First-principles data

## RbCuS (space group P63/mmc)
HSE results
compression modulus: 41 GPa

## Ca4Pd (space group Pm-3m, cubic)
GGA-PBEsol results
compression modulus: 27 GPa

## Zr4Nb4Sn3Ge (space group Amm2)
PET-OMat-S (machine-learned potential) results
compression modulus: 127 GPa

## AlGa3P2Bi2 (space group C2)
PET-MAD-S 1.6 (machine-learned potential) results
compression modulus: 58 GPa

## Na2LiAu3C6 (space group R32, rhombohedral)
GGA-PBEsol results
compression modulus: 39 GPa

## Pb3SnSeTe3 (space group P4/mmm, tetragonal)
PET-OMat-S (machine-learned potential) results
compression modulus: 40 GPa

## rock-salt LiH
GGA-PBEsol results
compression modulus: 38 GPa
observed: bulk modulus 32.35 GPa (single crystal, 298 K, 7Li isotope, adiabatic)

## MgAg2GeS4 (space group P-42m, tetragonal)
r²SCAN results
compression modulus: 61 GPa

## Ni2GaSb (space group P-6m2, hexagonal)
PET-OMat-S (machine-learned potential) results
compression modulus: 120 GPa

## CaRuRhP2 (space group I-4m2, tetragonal)
SevenNet-l3i5 (machine-learned potential) results
compression modulus: 107 GPa

## NaCd2ScSe3S (space group Cm, monoclinic)
MACE-MPA-0+D3(BJ) (machine-learned potential) results
compression modulus: 39 GPa

## ordered KLiSe0.5Te0.5 (space group P4mm, tetragonal)
PET-MAD-S 1.6 (machine-learned potential) results
compression modulus: 23 GPa

## LaCrO4 (space group I41/a)
MACE-MPA-0 (machine-learned potential) results
compression modulus: 119 GPa

## CaSF (space group C2/m, monoclinic)
HSEsol+SOC results
compression modulus: 68 GPa

## MnFe2 (space group Cmcm, orthorhombic)
PET-OMat-S (machine-learned potential) results
compression modulus: 208 GPa

## Li2SrSiS4 (space group I-42m, tetragonal)
GGA-PBEsol results
compression modulus: 46 GPa